- Si2N2O (Cmc21), P on Si's site next to P on Si's site, charge -2, atom: P with 3 N at 1.53 to 1.70 Å and 1 O at 1.60 Å, part of the defect: r2SCAN ground-state partial charge on phosphorus from Bader analysis 3.54 e
- BN (F-43m), C on B's site next to C on B's site, charge +1, spin 1/2, about Cs symmetry, nucleus: C with 3 N at 1.45 Å, part of the defect and with the most spin: DD-PBE0 on HSE06 geometries ¹³C isotropic hyperfine parameter a_iso 215 MHz, ¹³C anisotropic hyperfine parameter b (A∥ = a + 2b) 77.9 MHz, N↑ − N↓ in the atom's Voronoi cell 0.605 electrons